Simulation summary

Compound & Space group & Case & Method & Remark & Result \\
\hline
monoclinic HfO2(001) slab supported on non-crystalline SiO2 & - & Hf atom (bonded to 6 O at 2.00 to 2.18 Å; 2.3 Å from the defect's centre; 1.1 Å into the monoclinic HfO2 from the interface) at an O vacancy (charge +2; 0.6 Å into the amorphous SiO2 from the interface) in a stack & HSE06 ΔSCF & atoms' shifts narrowly missed their lab check; one small model of the interface; atoms move off their sites; the frozen core made Hf's shifts 21% too large in test molecules & Hf 4f BE shift vs. the same atom without the defect 0.79 eV \\
orthorhombic Hf0.5Zr0.5O2(100)/amorphous SiO2 stack & - & Hf atom (bonded to 6 O at 2.03 to 2.58 Å and 1 N at 2.14 Å; bonded to the added N; 0.8 Å into the orthorhombic Hf0.5Zr0.5O2 from the interface) at an O vacancy with added N (charge +1; 0.6 Å into the orthorhombic Hf0.5Zr0.5O2 from the interface) in a stack & HSE06 ΔSCF & atoms' shifts narrowly missed their lab check; one small model of the interface; the alloy is an ordered stand-in; includes a wider rearrangement of the stack; the frozen core made Hf's shifts 21% too large in test molecules & Hf 4f BE shift vs. the same atom without the defect -0.01 eV \\
monoclinic hafnium dioxide & P2_1/c & oxygen-site sulfur neighboring an interstitial hydrogen atom (S_O–H_i), charge +3, on the O site with 3 Hf at 2.04 to 2.14 Å, atom: Hf with 6 O at 2.02 to 2.30 Å and 1 S at 2.50 Å, 2.3 Å from the defect & HSE06 ΔSCF on r²SCAN geometries & such values missed their lab check, which had only other elements; the frozen core may make Hf's shifts 10 to 20% too large & change in hafnium 4f binding energy from its perfect-crystal value 0.67 eV \\
m-phase HfO2(010) film between TiN(001) contacts & - & Hf atom (bonded to 6 O at 2.04 to 2.37 Å and 1 N at 2.63 Å; 2.3 Å from the defect's centre; 2.7 Å into the monoclinic HfO2(010) from the electrode's outer plane) at an O vacancy (2.2 Å into the monoclinic HfO2(010) from the electrode's outer plane) in a stack & LAK ΔSCF on r²SCAN geometries & atoms' shifts narrowly missed their lab check; one small model of the interface; the stack has a lower, rebuilt form; without the defect, a final state screened by an electron from the metal, up to 1 eV under the poorly screened one; a final state screened by an electron from the metal, up to 1 eV under the poorly screened one; the frozen core made Hf's shifts 21% too large in test molecules & Hf 4f BE shift vs. the same atom without the defect -0.44 eV \\
amorphous HfO2 on an amorphous InGa3Zn2O8 substrate & - & Hf atom (bonded to 6 O at 2.04 to 2.24 Å; 3.4 Å from the defect's centre; at the interface) at an O vacancy with added N (charge +3; spin moment 2 μB; 0.1 Å into the amorphous HfO2 from the interface) in a stack & r²SCAN ΔSCF on HSE06 geometries & atoms' shifts narrowly missed their lab check; one small model of the interface; the mean of any spin-split line; includes a wider rearrangement of the stack; atoms move off their sites; the frozen core made Hf's shifts 21% too large in test molecules & Hf 4f binding energy shift relative to the average inside the defect-free amorphous HfO2 0.29 eV \\
a-HfO2 on monolayer WS2 & - & Hf atom (bonded to 6 O at 1.95 to 2.68 Å; 2.5 Å from the defect's centre; 2.5 Å into the amorphous HfO2 from the interface) at an O vacancy (charge +2; 1.1 Å into the amorphous HfO2 from the interface) in a stack & HSE06 ΔSCF on HSE06+D3(BJ) geometries & atoms' shifts narrowly missed their lab check; one small model of the interface; atoms move off their sites; the defect has rebonded away from its first site; the frozen core made Hf's shifts 21% too large in test molecules & Hf 4f binding energy shift relative to the average inside the defect-free amorphous HfO2 0.06 eV \\